r2SCAN run on Pd2Si [P-62m], (11-21) surface finished: adsorption energy E_ads of O at the r2SCAN level = -0.022 eV, DFT-r2SCAN OOH adsorption energy = 2.87 eV, r²SCAN adsorption energy difference ΔE_O − ΔE_OOH = -2.89 eV
HSE06 run on LaCdPO [#166] finished: calculated direct band gap = 2.17 eV, bandgap calculated with spin–orbit coupling (SOC) = 2.06 eV, density = 6.09 g cm⁻³, energy relative to the most stable decomposition products = -30 meV/atom
r²SCAN+rVV10 run on ScTaRu₂ [#225], (211) surface plane finished: workfunction = 3.67 eV
r²SCAN+rVV10 run on RbAuI₃ [#12] finished: bulk modulus = 15 GPa
r²SCAN+U+rVV10 run on Gd₂MoO₆ [#15], (221) surface plane finished: surface energy σ = 1.09 J m-2
r2SCAN run on Sc₃₂GaSb₃₁ [#229], no spin finished: formation energy = -0.67 eV per atom
r²SCAN+U run on GdCuW2O8 [P-1] (remark: the magnetic order is undecided) finished: maximum on-site magnetic moment = 6.87 μ_B, spontaneous magnetization = 0.54 T, ferromagnetic stabilization energy relative to the lowest competing magnetic order = 0.0 meV per magnetic atom
derived from HSE06, and from the study of doping limits (r²SCAN+rVV10, against HSE06's band edges) run on MgCd₂ZnTe₄ [#82] finished: doping-limit window width = 2.06 eV
DD-r²SCANH with spin-orbit coupling run on Cd2Nb2O7 [Fd-3m] finished: DD-r2SCANH minimum direct gap minus fundamental gap = 0.41 eV
r2SCAN run on Hf₄Ru₅In [#123] finished: mean atomic volume = 16.8 Å3/atom
r2SCAN run on Ra7Mn6O19 [C2/m] finished: shear modulus μ = 57 GPa, modulus of elasticity in tension = 146 GPa
r2SCAN run on L10 PtCd finished: formation energy = -0.41 eV per atom